At the ωB97X-D3(BJ) level, gaseous MoO2Cl(NH2)⁻ (doublet, anion of: amidochlorodioxomolybdenum) (remark: a structure keeps a stray imaginary mode) shows a center-to-ligand Mo-O separation of 1.711 Å, a d(Mo–Cl) of 2.385 Å, a d(Mo–N) of 1.989 Å, a ∠Cl–Mo–N of 89 degrees, a Cl-Mo-O bond angle (min.) of 113 degrees and a ∠(Cl–Mo–O)_max of 114 degrees.
At the ωB97X-D3(BJ) level, the gas-phase reaction MoH2Cp2 + C6H5OH → MoH(OC6H5)Cp2 + H2 (second reactant: a molecular model of a phenolic hydroxyl; surface modeled: an oxidised carbon mask, or a resist) shows a Mo-O distance (new bond, first product) of 2.07 Å, a MBO of the newly formed Mo–O bond in product 1 of 0.65, a Mo Hirshfeld charge (first product) of 0.49 e, a bond length d_H-H (new bond in product 2) of 0.76 Å and a Mayer bond order between the two newly bonded H atoms of the second product of 1.00.